Calculated properties

formula & symmetry & case & functional & remark & electron affinity χ [eV] \\
\hline
Cd4HgTe5 & Imm2 & (100) surface, 6.9 Å film & r²SCAN & - & 3.65 \\
beta-TaNO(001) slab & P2$_{1}$/c, #14 & 5.1 Å thick & PBE & - & 4.86 \\
trigonal Mg$_{2}$SnS$_{3}$(10$\bar{1}$0) slab & P$\bar{3}$m1, #164 & 6.6 Å thick & r²SCAN & - & 3.39 \\
GaAl2N3 & Cmc21 & (100) surface, 4.7 Å film & HSE06@PBE & - & 3.28 \\
orthorhombic BaAg$_{2}$SnS$_{4}$(010) slab & I222, #23 & 10.7 Å thick & WC & - & 4.26 \\
trigonal InGaPAs(11$\bar{2}$0) slab & P3m1, #156 & 4.1 Å thick & PBEsol & - & 3.84 \\
monoclinic AlTaN$_{2}$O(010) slab & Cc, #9 & 9.2 Å thick & PBE & - & 3.74 \\
monoclinic ordered MoS$_{1.5}$Se$_{0.5}$ & C2/m, #12 & free-standing 2D crystal, layer count 2 & PBE+D3(BJ) & - & 3.90 \\
Zr$_{2}$SnPtSe$_{8}$ & - & free-standing 2D crystal & HSE06 & - & 4.93 \\
monoclinic Si$_{3}$GeSn$_{2}$(010) slab & Cm, #8 & H-terminated 8.2 Å slab & PBE & - & 3.63 \\
InGaSeTe & - & free-standing 2D crystal & LDA & doubtful & 4.21 \\
monoclinic Ga$_{3}$AlP$_{2}$As$_{2}$(010) slab & Cm, #8 & 8.0 Å thick & MS2 & - & 4.09 \\
CdZnO2 & Cm & (010) surface, 6.8 Å film & LDA & - & 5.18 \\
tetragonal LaCuOSe(100) slab & P4/nmm, #129 & 6.0 Å thick & HSE06 & - & 2.02 \\
MoSeTe & P-3m1 & sheet, 4 layers & HSE06@PBE & - & 4.08 \\
2H-WTe$_{2}$ & - & free-standing 2D crystal, layer count 4 & rVV10 & - & 3.88 \\